Calculated properties

Formula & Symmetry & Case & Functional & Remark & Result \\
\hline
monoclinic calcium tin oxide CaSn$_3$O$_4$ & Cm & - & vdW-DF-cx & - & mean electron effective mass 0.69 m_e \\
rhombohedral indium gallium aluminum arsenide In$_2$Ga$_2$AlAs$_5$ & R3m & R3m order with 43% unlike pairs & DFT (PBEsol) & - & volume 24.9 Å³/atom \\
orthorhombic BaI2 & Pnma & +4.5% biaxial strain in the (001) plane & PBE+D3(BJ) & - & calculated band gap 3.58 eV \\
W2MoO9 & P4/mmm & at 2.5 GPa & DFT (PBE) & - & density of states within about 0.4 eV of the Fermi level 0.100 states/eV per atom \\
rhombohedral NaLiTaVO$_6$ & R3 & - & DFT (PBE) & - & calculated band gap 2.23 eV \\
cubic lanthanum titanium cobalt oxide La$_2$TiCoO$_6$ & Fm$\bar{3}$m & at 8 GPa & r2SCAN meta-GGA & doubtful: the run may have ended in a false, metastable or unconverged electronic or spin state & lattice constant a 7.723 Å; density 6.930 g/cm³; mean distance to the nearest neighbour 2.076 Å; shortest distance from Co to its first shell of neighbours 1.955 Å; longest distance from Co to its first shell of neighbours 1.955 Å; change in volume -3.788 % \\
Sb4SSe3I4 & Pm & - & DFT-LDA & - & calculated band gap 1.19 eV \\
orthorhombic cobalt nickel germanide CoNiGe$_2$ & Pmc2$_1$ & - & DFT-LDA & - & lattice constant a 3.338 Å; lattice constant b 5.794 Å; lattice constant c 5.190 Å; density 8.696 g/cm³; mean distance to the nearest neighbour 2.290 Å; shortest distance from Co to its first shell of neighbours 2.284 Å \\
monoclinic lanthanum gallium aluminum sulfide La$_2$GaAlS$_6$ & C2/m & - & DFT (PBE) & - & calculated band gap 0.65 eV \\
tetragonal thallium tetrafluoroaluminate & I4/mcm & - & PW91 & - & calculated smallest direct gap 4.230 eV \\
GaAl2N3 & Cm & Cm order with 39% unlike pairs & PBE+D3 & doubtful: it includes the strain energy of another functional's geometry & formation energy -1.10 eV/atom \\
LiSiVO5 & P21/m & - & PBE+U & - & formation energy -2.70 eV/atom \\